the sublimation Cu2(C10H19N2)2(s) → Cu2(C10H19N2)2(g) (C10H19N2 has SMILES CC(C)(C)N=C1CCC(C)(C)[N-]1), molecular crystal, space group P21/c, 2 formula units per primitive cell
functional: PBE0-D4//rev-vdW-DF2
remark: the same calculation in rev-vdW-DF2 missed its lab check on differences between like compounds
static sublimation energy (no vibrations): 135.1 kJ/mol
sublimation enthalpy at 298 K: 132.1 kJ/mol
D4 dispersion part of the static sublimation energy: 152.4 kJ/mol

amorphous SiO₂ film surface with an areal OH density of 4.1/nm², reaction O-[C3H9Si]* + Hf(NO3)4 → O-Hf(NO3)3* + [C3H9Si]NO3 at a full inhibitor layer of (dimethylamino)trimethylsilane (bound by SiMe3(NMe2) + H* → SiC3H9* + C2H7N; 2.8 per nm²), less one molecule per cell,, 1.45 nm² cell, gas at 10 Pa
functional: transition-state theory on r2SCAN+rVV10
remark: not checked against measurements; one patch of a glass that a learned potential made; the slab has a lower form; with estimated vibrations
log10 of the prefactor of the reaction from the adsorbed state in s⁻¹ (250 °C): 13.1
log10 of the rate constant of the reaction from the adsorbed state in s⁻¹ (250 °C): -6.8